First-principles data

* Al2InGaSe4 (I222): PET-OMat-S (machine-learned potential) energy of formation -0.5 eV/atom
* La3ScO6 (R3): SevenNet-l3i5+D3(BJ) (machine-learned potential) bulk modulus 113 GPa